{"formula": "NbSSe", "case": "2D slab", "xc": "r2SCAN", "remark": "without LO-TO splitting", "highest-frequency Γ mode without LO–TO splitting [cm⁻¹]": 372}
{"formula": "gallium telluride", "sg": "P63/mmc", "xc": "PET-OMAD-S (machine-learned potential)", "remark": "doubtful: it includes the strain energy of another functional's geometry", "ΔEf [eV/atom]": -0.15, "experiment": "GaTe (C2/m): formation enthalpy = -78.8 kJ/mol (298 K, calorimetry)"}
{"formula": "SnBiSbTe4", "case": "2D slab, uniaxially strained in-plane by +3%, normal to a shortest lattice vector, remaining dimensions unchanged", "xc": "LAK", "remark": "doubtful", "electron affinity (EA) [eV]": 4.34}
{"formula": "strontium gallium tantalate", "sg": "I4/m", "case": "under biaxial strain of +0.5% in the (001) plane", "xc": "mBJ", "effective mass of electrons [mₑ]": 1.68}